crystal  symmetry  case  theory  surface formation energy [J/m^2]
RuRhPt₂Al₄  P4mm, No. 99  (110) surface, film thickness 6.5 Å  r2SCAN  1.6